Task: estimate the HSE06 on r2SCAN geometries result for an In atom (neighbours O at 2.03, 2.13, 2.17 and 2.22 Å; H at 1.78 Å; nearest metal Zn at 3.02 Å; 1.78 Å from the defect) at an O vacancy holding two H (charge +2; as one H on metal and a hydroxyl; the missing O was bonded to 3 In; nearest metals In at 2.0 Å, In at 2.1 Å, In at 2.3 Å, Zn at 3.1 Å and In at 3.2 Å) in amorphous form of InGaZnO4 (remark: such values missed their lab check, which had only other elements; a learned potential made the glass).
Answer: ¹¹⁵In quadrupolar coupling constant C_Q 433 MHz and quadrupolar asymmetry parameter ηQ 0.83

Task: estimate the LAK on r2SCAN geometries result for an In atom (bonded to 5 O; 3.44 Å from the defect) at an O vacancy holding one H (charge +1; as H on metal; the missing O was bonded to 3 In; nearest metals In at 2.1 Å, In at 2.3 Å, In at 2.5 Å, In at 3.1 Å and In at 3.2 Å) in indium zinc oxide (amorphous, 5 In per 1 Zn) (remark: such values missed their lab check, which had only other elements; a learned potential made the glass).
Answer: ¹¹⁵In quadrupolar coupling constant C_Q -237 MHz

Q: What does LAK on r2SCAN geometries give for an In atom (bonded to 5 O; 2.02 Å from the defect) at an O vacancy (charge +2; the missing O was bonded to 4 In; nearest metals In at 2.0 Å, In at 2.1 Å, In at 2.3 Å, In at 2.6 Å and In at 3.4 Å) in indium zinc oxide (amorphous, 2 In per 1 Zn) (remark: such values missed their lab check, which had only other elements; a learned potential made the glass)?
A: The ¹¹⁵In quadrupolar coupling constant C_Q is 245 MHz.

Task: estimate the DFT (r2SCAN) result for an In atom (bonded to 5 O; 2.80 Å from the defect) at interstitial H (charge +1; as a hydroxyl; nearest metals In at 2.7 Å, In at 2.7 Å, In at 2.8 Å, In at 2.8 Å and In at 2.9 Å) in amorphous 10:1:1 indium-gallium-zinc oxide (remark: such values missed their lab check, which had only other elements; a learned potential made the glass).
Answer: ¹¹⁵In quadrupolar coupling constant C_Q -215 MHz and quadrupolar asymmetry parameter ηQ 0.55

Q: What does LAK on r2SCAN geometries give for an In atom (bonded to 4 O; to 5 O without the defect; 2.58 Å from the defect) at an O vacancy (charge 0; the missing O was bonded to 3 In and 1 Zn; nearest metals In at 1.8 Å, In at 2.0 Å, Zn at 2.1 Å, In at 2.6 Å and Ga at 3.3 Å) in amorphous 2:1:1 indium-gallium-zinc oxide (remark: such values missed their lab check, which had only other elements; a learned potential made the glass)?
A: The ¹¹⁵In quadrupolar coupling constant C_Q is -199 MHz.

Task: estimate the HSE06 on r2SCAN geometries result for an In atom (neighbours O at 2.06, 2.14, 2.14, 2.25 and 2.27 Å; H at 1.95 Å; nearest metal In at 3.20 Å; 1.95 Å from the defect) at an O vacancy holding two H (charge 0; as two H on metals; the missing O was bonded to 3 In and 1 Zn; nearest metals In at 2.1 Å, In at 2.1 Å, In at 2.1 Å, In at 3.3 Å and In at 3.8 Å) in amorphous In-Ga-Zn oxide (In:Ga:Zn = 4:1:1) (remark: such values missed their lab check, which had only other elements; a learned potential made the glass; includes a lasting rearrangement of the glass).
Answer: ¹¹⁵In quadrupolar coupling constant C_Q 78 MHz and quadrupolar asymmetry parameter ηQ 0.76

Q: What does r2SCAN with semicore states give for an In atom (bonded to 6 O at 2.11 to 2.29 Å) in indium zinc oxide (amorphous, 1 In per 3 Zn) (quenched structure 4, no defects) (remark: such values missed their lab check, which had only other elements; a learned potential made the glass)?
A: The ¹¹⁵In quadrupolar coupling constant C_Q is 144 MHz.

Q: What does DFT (r2SCAN) give for an In atom (with a share of the trapped electrons; neighbours O at 2.10, 2.10 and 2.13 Å; nearest metal In at 2.86 Å; 1.85 Å from the defect) at an O vacancy (charge 0; the missing O was bonded to 2 In and 2 Zn; nearest metals Zn at 1.7 Å, In at 1.8 Å, In at 2.0 Å, Zn at 2.4 Å and Zn at 3.1 Å) in amorphous 5:1:6 indium-gallium-zinc oxide (remark: such values missed their lab check, which had only other elements; a learned potential made the glass)?
A: The ¹¹⁵In quadrupolar coupling constant C_Q is -79 MHz and the quadrupolar asymmetry parameter ηQ is 0.72.

Q: What does LAK on r2SCAN geometries give for an In atom (bonded to 4 O; 3.98 Å from the defect) at an O vacancy holding two H (charge 0; as two H on metals; the missing O was bonded to 4 In; nearest metals In at 2.0 Å, In at 2.2 Å, In at 2.3 Å, In at 2.6 Å and In at 3.7 Å) in amorphous form of In2O3 (remark: such values missed their lab check, which had only other elements; a learned potential made the glass; the sign means little, as η is near 1)?
A: The ¹¹⁵In quadrupolar coupling constant C_Q is 89 MHz.

Task: estimate the r2SCAN with semicore states result for an In atom (bonded to 5 O at 2.04 to 2.20 Å) in amorphous In-Ga-Zn oxide (In:Ga:Zn = 1:3:2) (defect-free, quenched sample 2) (remark: such values missed their lab check, which had only other elements; a learned potential made the glass).
Answer: ¹¹⁵In quadrupolar coupling constant C_Q -257 MHz

Task: estimate the DFT (r2SCAN) result for an In atom (bonded to 5 O; 2.68 Å from the defect) at interstitial H (charge -1; as a hydroxyl; nearest metals Zn at 2.6 Å, In at 2.7 Å, In at 2.7 Å, Zn at 2.9 Å and In at 2.9 Å) in amorphous 2:1:2 indium-gallium-zinc oxide (remark: such values missed their lab check, which had only other elements; a learned potential made the glass; it may ionize in a larger cell; metals trap two of the electrons, and in HSE06 such forms are almost never as stable as charge +1).
Answer: ¹¹⁵In quadrupolar coupling constant C_Q 269 MHz and quadrupolar asymmetry parameter ηQ 0.33

Task: estimate the DFT (r2SCAN) result for an In atom (bonded to 5 O; to 6 O without the defect; 2.55 Å from the defect) at an O vacancy holding two H (charge +2; as one H on metal and a hydroxyl; the missing O was bonded to 1 In and 3 Ga; nearest metals Ga at 1.9 Å, Ga at 2.2 Å, Ga at 2.3 Å, In at 2.5 Å and Ga at 3.6 Å) in indium gallium oxide (amorphous, 1 In per 5 Ga) (remark: such values missed their lab check, which had only other elements; a learned potential made the glass).
Answer: ¹¹⁵In quadrupolar coupling constant C_Q -150 MHz and quadrupolar asymmetry parameter ηQ 0.73

Q: What does LAK on r2SCAN geometries give for an In atom (bonded to 6 O; 3.04 Å from the defect) at an O vacancy holding two H (charge +2; as one H on metal and a hydroxyl; the missing O was bonded to 3 In and 1 Zn; nearest metals In at 2.1 Å, In at 2.1 Å, In at 2.6 Å, Zn at 2.7 Å and In at 3.6 Å) in amorphous In-Ga-Zn oxide (In:Ga:Zn = 5:1:3) (remark: such values missed their lab check, which had only other elements; a learned potential made the glass; includes a lasting rearrangement of the glass)?
A: The ¹¹⁵In quadrupolar coupling constant C_Q is -230 MHz.

Q: What does LAK on r2SCAN geometries give for an In atom (bonded to 6 O; 2.68 Å from the defect) at interstitial H (charge -1; as a hydroxyl; nearest metals Zn at 2.2 Å, Zn at 2.4 Å, In at 2.6 Å, In at 2.6 Å and In at 2.7 Å) in indium zinc oxide (amorphous, 1 In per 1 Zn) (remark: such values missed their lab check, which had only other elements; a learned potential made the glass; metals trap two of the electrons, and in HSE06 such forms are almost never as stable as charge +1; includes a lasting rearrangement of the glass)?
A: The ¹¹⁵In quadrupolar coupling constant C_Q is 217 MHz.

Q: What does LAK on r2SCAN geometries give for an In atom (with a share of the trapped electrons; neighbours O at 2.10, 2.33, 2.44 and 2.46 Å; nearest metal Zn at 2.66 Å; 3.22 Å from the defect) at interstitial H (charge -1; as a hydroxyl; nearest metals In at 2.5 Å, Zn at 2.5 Å, In at 2.9 Å, Zn at 3.0 Å and In at 3.2 Å) in amorphous 2:2:1 indium-gallium-zinc oxide (remark: such values missed their lab check, which had only other elements; a learned potential made the glass; metals trap two of the electrons, and in HSE06 such forms are almost never as stable as charge +1; includes a lasting rearrangement of the glass)?
A: The ¹¹⁵In quadrupolar coupling constant C_Q is -363 MHz and the quadrupolar asymmetry parameter ηQ is 0.73.

Task: estimate the LAK on r2SCAN geometries result for an In atom (bonded to 6 O; 3.96 Å from the defect) at interstitial H (charge +1; as a hydroxyl; nearest metals In at 2.6 Å, In at 2.6 Å, In at 2.7 Å, Ga at 2.8 Å and In at 3.0 Å) in amorphous In-Ga-Zn oxide (In:Ga:Zn = 4:2:3) (remark: such values missed their lab check, which had only other elements; a learned potential made the glass).
Answer: ¹¹⁵In quadrupolar coupling constant C_Q 193 MHz

Q: What does LAK on r2SCAN geometries give for an In atom (bonded to 6 O at 2.10 to 2.27 Å) in indium gallium oxide (amorphous, 1 In per 1 Ga) (quenched structure 1, no defects) (remark: such values missed their lab check, which had only other elements; a learned potential made the glass)?
A: The ¹¹⁵In quadrupolar coupling constant C_Q is 181 MHz.

Q: What does HSE06 on r2SCAN geometries give for an In atom (bonded to 6 O at 2.11 to 2.36 Å) in amorphous 3:1:1 indium-gallium-zinc oxide (quenched structure 1, no defects) (remark: such values missed their lab check, which had only other elements; a learned potential made the glass)?
A: The ¹¹⁵In quadrupolar coupling constant C_Q is 180 MHz.

Q: What does HSE06 on r2SCAN geometries give for an In atom (bonded to 6 O; 3.49 Å from the defect) at interstitial H (charge -1; as H on metal; nearest metals In at 1.8 Å, In at 1.9 Å, Ga at 2.8 Å, Ga at 3.2 Å and In at 3.5 Å) in indium gallium oxide (amorphous, 3 In per 1 Ga) (remark: such values missed their lab check, which had only other elements; a learned potential made the glass; usually not the lowest form at this charge; the sign means little, as η is near 1)?
A: The ¹¹⁵In quadrupolar coupling constant C_Q is -245 MHz.

Q: What does LAK on r2SCAN geometries give for an In atom (bonded to 5 O; 3.86 Å from the defect) at interstitial H (charge +1; as a hydroxyl; nearest metals Zn at 2.3 Å, Ga at 2.4 Å, Ga at 2.7 Å, Zn at 2.8 Å and Zn at 3.2 Å) in amorphous 1:1:4 indium-gallium-zinc oxide (remark: such values missed their lab check, which had only other elements; a learned potential made the glass; includes a lasting rearrangement of the glass)?
A: The ¹¹⁵In quadrupolar coupling constant C_Q is 169 MHz.

Task: estimate the HSE06 on r2SCAN geometries result for an In atom (with a share of the trapped electrons; neighbours O at 2.12, 2.35 and 2.44 Å; nearest metal Zn at 2.85 Å; 2.89 Å from the defect) at interstitial H (charge -1; as a hydroxyl; nearest metals Zn at 2.3 Å, Zn at 2.5 Å, Zn at 2.6 Å, In at 2.9 Å and Zn at 2.9 Å) in amorphous 1:1:2 indium-gallium-zinc oxide (remark: such values missed their lab check, which had only other elements; a learned potential made the glass; it may ionize in a larger cell; metals trap two of the electrons, and in HSE06 such forms are almost never as stable as charge +1; includes a lasting rearrangement of the glass).
Answer: ¹¹⁵In quadrupolar coupling constant C_Q -384 MHz and quadrupolar asymmetry parameter ηQ 0.21

Q: What does DFT (r2SCAN) give for an In atom (bonded to 6 O at 2.02 to 2.36 Å) in indium gallium oxide (amorphous, 1 In per 2 Ga) (quenched structure 1, no defects) (remark: such values missed their lab check, which had only other elements; a learned potential made the glass)?
A: The ¹¹⁵In quadrupolar coupling constant C_Q is -328 MHz and the quadrupolar asymmetry parameter ηQ is 0.63.

Task: estimate the HSE06 on r2SCAN geometries result for an In atom (bonded to 6 O at 2.13 to 2.42 Å) in amorphous 3:1:2 indium-gallium-zinc oxide (quenched structure 7, no defects) (remark: such values missed their lab check, which had only other elements; a learned potential made the glass).
Answer: ¹¹⁵In quadrupolar coupling constant C_Q 258 MHz